First-principles data

Calculations on GaIn3As4 (strain: −2%) with VASP (mBJ) yield a radiative recombination coefficient B of 0.467 10⁻¹⁰ cm³/s, a log10 of the direct hole Auger coefficient Cp of -27.77 cm⁶/s and a height of the lowest X or L valley of 0.497 eV.